DFT results

compound; space group; method; formation energy [eV per atom]
GaHNa; No. 166; r²SCAN; -0.23
FeGaHfIr; No. 216; GGA-PBEsol; -0.59
Al5InPt; No. 123; MACE-MPA-0 (machine-learned potential); -0.25
CoCuRuTi; No. 216; r²SCAN; -0.09
LiSe2Ta; No. 187; r²SCAN; -1.07
MgSnTe; No. 216; PET-MAD-S 1.6 (machine-learned potential); 0.18
Ta2S5; Cmmm; r²SCAN; -0.78
AgH3IN; No. 11; TM; -0.34
GaPtScTi; No. 99; DFT-LDA; -0.80
CuBi2ReO6; C2/m; r²SCAN; -1.19
YGaH6; R-3m; PET-MAD-S 1.6 (machine-learned potential); -0.02
Ni2P2Sc; No. 164; vdW-DF-C09; -0.93